Computed values

Within vdW-DF2, AlB₄N₅ (I4̄) is found to have a mean electron mass of 0.43 m_e.
Within HSE06+D3(BJ), InGaBi₂S₂ (Cm) is found to have a mean electron mass of 0.15 m_e.
Na₄Be₄As₃P (Imm2) was studied in DFT (PBEsol) (remark: doubtful), where its mean electron mass equals 0.55 m_e.
Within GLLB-SC, BaSr₂CaSe₄ (P2/m) (remark: doubtful) is found to have a mean electron mass of 0.42 m_e.
K₂CdSiTe₄ (I4̄2m) was studied in DFT (r2SCAN), where its mean electron mass equals 0.37 m_e.
silver aluminium telluride (P4₂/m) was studied in DFT (PBEsol), where its mean electron mass equals 1.01 m_e.
Within DFT (r2SCAN), Au₂CdSnS₃Se (Cm) is found to have a mean electron mass of 0.33 m_e.
MgCdZn₃Se₅ (R3m) was studied in DFT (r2SCAN), where its mean electron mass equals 0.13 m_e.
Within BLYP, K₂PdSe₂ (Cmc2₁) is found to have a mean electron mass of 0.65 m_e.
MnHfBr₆ (R3̄) was studied in WC (remark: doubtful), where its mean electron mass equals 1.05 m_e.
La₂OSe₂ (Ibam) was studied in DFT (r2SCAN), where its mean electron mass equals 0.44 m_e.
Within DFT (r2SCAN), CdZn₄S₄Se (Imm2) is found to have a mean electron mass of 0.17 m_e.